Mg1 O3 V1 in #63, +1.6% biaxial strain in the (100) plane
functional: TASK
calculated VBM–CBM gap: 1.63 eV

As2 Bi4 Se3 in #164, -0.75% uniaxial strain along [1-100]
functional: r²SCANh
calculated VBM–CBM gap: 0.94 eV

ordered Ga0.2Al0.8P0.4As0.6 in #119
functional: hybrid DFT (HSE06)
calculated VBM–CBM gap: 2.17 eV

TlI-type SnS
functional: DFT (LDA)
calculated VBM–CBM gap: 0.24 eV
measured: SnS (orthorhombic, Pnma): band gap = 1.08 eV (single crystal, 300 K, indirect, optical absorption)

Ni8Al in I4/mmm
functional: HISS
calculated VBM–CBM gap: 0.00 eV

N1 Y5 in #166, -2.25% uniaxial strain along [1-100], other dimensions held
functional: DFT (r2SCAN)
calculated VBM–CBM gap: 0.00 eV

Ba2 Mn1 O8 P2 in #12, -1.6% biaxial strain in the (001) plane
functional: PBEsol+DMFT
calculated VBM–CBM gap: 4.44 eV

Hg2 Pb3 Sn1 Te6 in #65
functional: DFT-PBEsol
calculated VBM–CBM gap: 0.00 eV

Cd3 O8 Si2 Sn1 in #12
functional: Hartree-Fock
calculated VBM–CBM gap: 8.64 eV

S12 W1 Y6 in #148, -2.4% biaxial strain in the (0001) plane, other dimensions held
functional: hybrid DFT (HSE06)
calculated VBM–CBM gap: 1.20 eV

SrCF in C2/m, -4.5% biaxial strain in the (001) plane
functional: evGW0@r²SCAN
calculated VBM–CBM gap: 6.82 eV

ordered Hg0.2Zn0.8S0.4Te0.6 in #8, -0.75% biaxial strain in the (001) plane
functional: DFT-PBEsol
calculated VBM–CBM gap: 0.55 eV

C1 N2 O2 Yb2 in #164
functional: TASK
remark: 4f levels left out
calculated VBM–CBM gap: 6.20 eV

Bi2 Fe1 Ir1 O8 in #65
functional: hybrid DFT (HSE06)
calculated VBM–CBM gap: 0.00 eV

MgPtPd2 in P4/mmm
functional: MS-PBEl
calculated VBM–CBM gap: 0.00 eV

AgSe in I4/m
functional: hybrid DFT (HSE06)
calculated VBM–CBM gap: 0.00 eV